{"compound": "Pb₇Rb₂₄AsF₄₈", "space_group": "P1", "method": "r2SCAN", "remark": "the magnetic order is undecided", "largest atomic moment [μB]": 0.17, "magnetisation [T]": 0.01, "lead of parallel spins over the best other order [meV per magnetic atom]": -1}
{"compound": "Mn5In2Si", "space_group": "I4/mmm", "method": "r2SCAN", "remark": "the magnetic order is undecided", "largest atomic moment [μB]": 3.69, "magnetisation [T]": 0.28, "size of the spin polarisation at Fermi level [%]": 3, "lead of parallel spins over the best other order [meV per magnetic atom]": -150}